Calculated properties

Compound	Case	Theory	Remark	(-2/-3) charge transition level above the VBM of 4H-SiC [eV]
V_Si near the interface of SiO2 on the polar faces of 4H-SiC	distance 5.8 Å into the 4H-SiC layer from interface 1, 4H-SiC Si-face (0001) / SiO2, site with 4 bonds to C	DFT-r2SCAN	one site in one model; the same calculation in HSE06 missed its lab check	2.51